At the HSE06 level, oxygen-site fluorine (F_O) in α-quartz GeO2 (space group P3121) (charge 0, spin 1/2, about C1 symmetry, nucleus: O with 2 Ge at 1.73 to 1.74 Å, 4.14 Å from the atom with the most spin) (remark: this charge is never the stable one) shows a smallest-magnitude principal value of the ¹⁷O hyperfine tensor of -2.95 MHz, a ¹⁷O HFC principal value Aii (second largest in magnitude) of -3.07 MHz, a principal component of A(¹⁷O) with the largest absolute value of -6.41 MHz and a core-polarisation term of the isotropic ¹⁷O HFCC of 0.81 MHz.
According to HSE06, As on Si's site next to P on Si's site in α-quartz SiO2 (space group P3221) (charge +1, spin 1/2, about C1 symmetry, nucleus: O with 1 Si at 1.64 Å and 1 As at 1.72 Å, 1.72 Å from the atom with the most spin) (remark: this charge is never the stable one) has a smallest-magnitude principal value of the ¹⁷O hyperfine tensor of -58.2 MHz, a ¹⁷O HFC principal value Aii (second largest in magnitude) of -58.6 MHz, a principal component of A(¹⁷O) with the largest absolute value of -80.5 MHz and a core-polarisation term of the isotropic ¹⁷O HFCC of 3.95 MHz.
According to HSE06, Al on Si's site next to interstitial H in Si2N2O (space group Cmc21) (charge -1, spin 1/2, about C1 symmetry, nucleus: O with 2 Si at 1.62 Å, 2.39 Å from the atom with the most spin) (remark: this charge is never the stable one) has a smallest-magnitude principal value of the ¹⁷O hyperfine tensor of -16.0 MHz, a ¹⁷O HFC principal value Aii (second largest in magnitude) of -16.1 MHz, a principal component of A(¹⁷O) with the largest absolute value of -30.3 MHz and a core-polarisation term of the isotropic ¹⁷O HFCC of 3.31 MHz.
According to HSE06, F on O's site next to interstitial F in InGaZnO4 (space group P2/m) (Ga and Zn ordered in rows, charge +2, spin 1, on the O site with 2 Ga and 2 Zn at a mean 1.99 Å, about C1 symmetry, nucleus: O with 1 Ga at 1.94 Å and 2 Zn at 2.05 Å, with the most spin) (remark: the defect's images may have set the spin's place) has a smallest-magnitude principal value of the ¹⁷O hyperfine tensor of 32.4 MHz, a ¹⁷O HFC principal value Aii (second largest in magnitude) of 32.7 MHz, a principal component of A(¹⁷O) with the largest absolute value of -145 MHz and a core-polarisation term of the isotropic ¹⁷O HFCC of 50.9 MHz.